Simulation summary

crystal & space group & case & theory & remark & result \\
\hline
Hf$_2$SnS$_4$TeSe & Cm, #8 & - & r²SCAN & - & density of states within about 0.4 eV of the Fermi level 0.167 states/eV per atom \\
NbTaCN & P31m, #157 & - & SOGGA & - & density of states within about 0.4 eV of the Fermi level 0.381 states/eV per atom \\
Nb9Fe2Ru & C2/m & +2% biaxial strain in the (001) plane & HSE & - & density of states within about 0.4 eV of the Fermi level 0.491 states/eV per atom; energy relative to the unstrained cell 13.22 meV/atom; mean in-plane stress, positive in tension 6.192 GPa \\
ZrNbTiN$_3$ & P6$_3$22, #182 & - & DFT-LDA & - & density of states within about 0.4 eV of the Fermi level 0.532 states/eV per atom \\
Hf$_2$SbAsBi$_2$ & P4mm, #99 & - & GGA-PBEsol & doubtful & density of states within about 0.4 eV of the Fermi level 0.296 states/eV per atom \\
Fe$_2$Ga$_2$Ge & C2/m, #12 & - & PBEsol+SOC & not the ground state & density of states within about 0.4 eV of the Fermi level 0.817 states/eV per atom; largest spin moment on one atom 1.700 μB; largest orbital moment on one atom, in size 0.069 μB \\
SrAu$_2$Zn$_2$ & Fmmm, #69 & - & r2SCAN+rVV10 & - & density of states within about 0.4 eV of the Fermi level 0.398 states/eV per atom \\
Ru$_2$NiAl$_2$ & I4mm, #107 & - & HISS & - & density of states within about 0.4 eV of the Fermi level 0.568 states/eV per atom \\
Sc$_8$Zr$_2$ZnHg & I4/mmm, #139 & -2% [110] uniaxial strain & HSE12s & - & density of states within about 0.4 eV of the Fermi level 1.026 states/eV per atom; energy relative to the unstrained cell 2.580 meV/atom; uniaxial stress, positive in tension -1.581 GPa \\
famatinite Cu$_3$SbS$_4$ & - & - & DFT-LDA & - & density of states within about 0.4 eV of the Fermi level 0.296 states/eV per atom \\
V10InGa & C2/m & +2% biaxial strain in the (100) plane & optB86b-vdW & - & density of states within about 0.4 eV of the Fermi level 1.099 states/eV per atom \\
Ta$_4$V$_3$ & P6/mmm, #191 & - & WC & - & density of states within about 0.4 eV of the Fermi level 1.066 states/eV per atom \\
Co6Zn3SiGe2 & Cmmm & - & HISS & - & density of states within about 0.4 eV of the Fermi level 0.327 states/eV per atom; energy of mixing from Co2ZnSi and Co2ZnGe in the P4/mmm structure 8.362 meV/atom \\
Fe$_2$Al & P-3m1, #164 & - & DFT-LDA & - & density of states within about 0.4 eV of the Fermi level 0.629 states/eV per atom; spin polarisation near the Fermi level -14.49 %; largest spin moment on one atom 2.154 μB \\
Mo$_6$AlSn & Pm-3, #200 & - & GGA-PBEsol & - & density of states within about 0.4 eV of the Fermi level 0.501 states/eV per atom; shear modulus (Hill average) 121.8 GPa; Young's modulus (Hill average) 312.0 GPa; highest zone-centre vibration of the computed cell 330.3 cm⁻¹; energy of mixing from Mo3Sn and Mo3Al in the Pm-3n structure 5.349 meV/atom; Poisson's ratio (Hill average) 0.281 \\
Cu2SiO4 & I-42d & - & r²SCAN & - & density of states within about 0.4 eV of the Fermi level 0.379 states/eV per atom; spin polarisation near the Fermi level -81.44 %; largest spin moment on one atom 0.698 μB \\